We ran DFT (PBEsol) on the band of the O-H stretch of weakly hydrogen-bonded OH bonded to Si (the lower in wavenumber of 2 such; 2 modes per cell) at the reacting site before the step O-H* + SiMe3(OMe) → O-SiMe2(OMe)* + CH4 on (101)-oriented alpha-cristobalite SiO2 with 4.9 Q3 Si-OH surface sites per nm² (A_cell = 1.6 nm²) and found that its mean length of the stretching bonds is 0.985 Å.